DFT results

According to DFT (PBEsol), a Cu atom occupying a Co lattice site (CuCo) in Co$_{4}$B$_{6}$O$_{13}$ (I$\bar{4}$3m) (1-in-8 replacement) (remark: not the ground state) has a total spin moment m$_{s}$ of the cell of 22 μB and a largest on-site spin moment of 2.496 μB.